compound; symmetry; system; functional; result
TiW₂Si₂C₅; R3m, no. 160; point defect W_Si× (site 1 of 2), relative to the pure elements, supercell of 40 atoms; PBEsol; defect formation energy 1.6 eV
Ba2Ag3Sn5; C222; -; r2SCAN; density of states within about 0.4 eV of the Fermi level 0.343 states/eV per atom